First-principles data

Compound & Symmetry & Method & E$_{coh}$ (AFQMC) [eV per atom] & Proportion of the cohesion energy arising from correlation effects [%] \\
\hline
chalcopyrite As$_2$GeZn & - & AFQMC on cohesion (with the RPA's size correction) & 3.03 & 56 \\
Al$_2$MgSe$_3$Te & No. 160 & AFQMC on cohesion (with the RPA's size correction) & 3.77 & 36 \\
Cs$_2$SrTe$_2$ & No. 72 & AFQMC on cohesion (with the RPA's size correction) & 3.03 & 31 \\
ZrSiO4 & I41/amd & AFQMC on cohesion (with the RPA's size correction) & 7.12 & 30 \\
tetragonal CsN$_3$ & - & AFQMC on cohesion (with the RPA's size correction) & 3.93 & 62 \\
BaNa$_2$O$_4$Si & No. 121 & AFQMC on cohesion (with the RPA's size correction) & 5.19 & 33 \\
AlRbSiTe$_4$ & No. 23 & AFQMC on cohesion (with the RPA's size correction) & 3.28 & 43 \\
O$_3$ScY & No. 161 & AFQMC on cohesion (with the RPA's size correction) & 7.17 & 29 \\